Calculated properties

According to PET-OMat-S (machine-learned potential), BaAgGa6 in P4/mmm has a shear modulus (VRH average) of 19.99 GPa, an E_VRH of 52.64 GPa, a c11 of 73.07 GPa, a c12 of 32.34 GPa, a c13 of 33.17 GPa and a c33 of 88.80 GPa.

At the AM05 level, Hf2MnIn in P4/mmm shows a lowest zone-centre optic mode frequency (negative when imaginary) of 72.17 cm^-1.

At the mBEEF level, YNiO2 in P4/mmm (at the lattice parameters of LaNiO2) (remark: doubtful) shows a largest atomic spin magnetic moment of 0.996 Bohr magnetons.

At the PBEsol level, AgSeO2F in P2_1/m shows a volume of 15.2 Å3/atom.